Computed values

## hydroxylated bixbyite In2O3(111), with 3.4 bridging OH per nm², N atom (in H3N2; bonded to 2 H and N, and to In of the surface) of the adsorbed product of the step OH* + N2H4 → NHNH2* + H2O, coverage 0.56 per nm²
r2SCAN on r2SCAN+rVV10 geometries results
remark: the product may have lower forms
net Bader charge of the nitrogen atom in the ground state: -0.82 e
N Bader charge (core-hole state, incl. hole charge): -0.96 e
Bader electrons gained by the adsorbate upon core-hole creation (overestimates the charge transfer): 0.31

## unsaturated bond on a Si atom bonded to three other Si atoms, close to the interface of HfSiO4 on Si(001), 0.5 Å into the Si from interface 2, the lower (001) face of Si against HfSiO4, total charge 0, reaction: Si-Cl + H2O → Si-OH + HCl
r2SCAN meta-GGA results
remark: one path at one site in one model; more than one step, with one saddle converged; only H's modes are counted; not checked against measurements
ZPE correction to the forward barrier (H): -0.133 eV
zero-point vibrational energy (ZPVE) correction to the forward barrier height, deuterium case: -0.094 eV
ZPE(transition state) − ZPE(final state) for hydrogen: -0.018 eV
ZPE correction to the reverse activation energy (D): -0.013 eV
ZPE correction to the reaction energy (H): -0.115 eV
ΔZPE of reaction for D: -0.081 eV

## TaN (P-62m), Pd migration by the interstitial mechanism
RPBE on r2SCAN geometries results
remark: not checked against measurements; may not be converged with the cell's size
highest saddle-point energy along the Pd diffusion path relative to bulk Pd: 10.34 eV

## amorphous Ga-Zn mixed oxide with a molar Ga-to-Zn ratio of 2:1, Zn atom (bonded to 4 O; 3.57 Å from the defect) at an O vacancy holding two H (charge 0; as two H on metals; the missing O was bonded to 2 Ga and 2 Zn; nearest metals Ga at 2.2 Å, Ga at 2.4 Å, Zn at 2.5 Å, Zn at 2.6 Å and Ga at 3.6 Å)
r2SCAN meta-GGA results
remark: such values missed their lab check; a learned potential made the glass
⁶⁷Zn quadrupolar coupling constant C_Q: 29.6 MHz
ηQ: 0.49

## CuAu-I ordered InGaAs2, H(i)–Be(Ga), chemically ordered alloy, most stable configuration at every charge state
r2SCAN meta-GGA results
remark: not checked against measurements
lowest principal value of the force dipole tensor at defect charge q = 0 (positive when it dilates the crystal): -2.0 eV
P2 (q = 0), elastic dipole tensor eigenvalue with P1 ≤ P2 ≤ P3 (positive for expansion): -1.2 eV
maximum eigenvalue of the elastic dipole tensor Pij for q = 0 (positive = expansive): 2.8 eV

## SiCl4* on Mo3Si(110) (Si-terminated) with 7.4 Cl per nm² pre-adsorbed, 1.35 nm² of surface per periodic cell
RPBE//rev-vdW-DF2 results
remark: the same calculation in rev-vdW-DF2 missed its lab check on clean surfaces
adsorption energy ΔE_ads (exothermic negative): 0.19 eV
E_ads − E_ads(clean surface), positive if weaker: -0.11 eV

## amorphous In-Ga-Zn oxide (In:Ga:Zn = 2:3:1), O atom (bonded to 2 In and 1 Ga at 1.81 to 2.12 Å), defect-free, quenched sample 4
LAK on r2SCAN geometries results
remark: such values missed their lab check; a learned potential made the glass
nuclear quadrupole coupling constant C_Q of ¹⁷O: 4.19 MHz

## gas-phase reaction CH2CNCCH → CH2CN + CHC
CCSD(T)//PBE0-D3(BJ) results
remark: not checked against measurements
reaction enthalpy at 298 K: 338.4 kJ/mol